formula	system	method	remark	result
O-site F dopant in a-InGaZnO4	charge -1, as a fluoride ion, with two electrons trapped near it, with F bonded to Ga at 2.01 Å, Zn at 2.09 Å, In at 2.59 Å	r2SCAN	a learned potential made the glass; in a larger cell the conduction band may take its electrons	highest harmonic vibrational frequency of the defect atoms (host fixed) 351 cm^-1; Bader charge on that F atom -0.81 e
F interstitial in amorphous In-Ga-O (In:Ga = 1:1)	net charge -1, twofold-coordinated fluoride, F–In distances 2.26 and 2.30 Å	r2SCAN	a learned potential made the glass	highest harmonic vibrational frequency of the defect atoms (host fixed) 304 cm^-1; Bader charge on that F atom -0.82 e
F on O's site in amorphous In-Ga oxide (In:Ga = 2:1)	charge +1, as a fluoride ion, with F bonded to Ga at 2.00 Å, In at 2.13 Å, In at 2.46 Å	r2SCAN	a learned potential made the glass	highest harmonic vibrational frequency of the defect atoms (host fixed) 417 cm^-1; Bader charge on that F atom -0.79 e
F interstitial in amorphous Ga-Zn-O (Ga:Zn = 1:2)	charge state -1, F⁻ ion bound to Zn (2.04 Å), Zn (2.07 Å) and Zn (2.23 Å)	r2SCAN	a learned potential made the glass	highest harmonic vibrational frequency of the defect atoms (host fixed) 324 cm^-1; Bader charge on that F atom -0.79 e
Cl_i in a-In-Ga-Zn-O (In:Ga:Zn = 1:1:4)	charge -1, as a chloride ion, with Cl bonded to Zn at 2.49 Å, Zn at 2.59 Å, Zn at 2.60 Å	r2SCAN	a learned potential made the glass	highest harmonic vibrational frequency of the defect atoms (host fixed) 231 cm^-1; Bader charge on that Cl atom -0.70 e
chlorine incorporated in place of oxygen in an amorphous oxide of In, Ga and Zn in the atomic ratio 3:1:1	charge -1, as a chloride ion, with two electrons trapped near it, with Cl bonded to Zn at 2.33 Å, In at 2.58 Å, Ga at 2.68 Å	r2SCAN	a learned potential made the glass; in a larger cell the conduction band may take its electrons	highest harmonic vibrational frequency of the defect atoms (host fixed) 251 cm^-1; Bader charge on that Cl atom -0.65 e
F_i in a-In-Ga-Zn-O (In:Ga:Zn = 4:1:1)	charge -1, as a fluoride ion, with F bonded to In at 2.18 Å, In at 2.20 Å, Zn at 2.23 Å	r2SCAN	a learned potential made the glass	highest harmonic vibrational frequency of the defect atoms (host fixed) 358 cm^-1; Bader charge on that F atom -0.81 e
Cl interstitial in amorphous In-Zn-O (In:Zn = 5:1)	charge -1, as a chloride ion, with Cl bonded to In at 2.55 Å, In at 2.89 Å	r2SCAN	a learned potential made the glass	highest harmonic vibrational frequency of the defect atoms (host fixed) 250 cm^-1; Bader charge on that Cl atom -0.70 e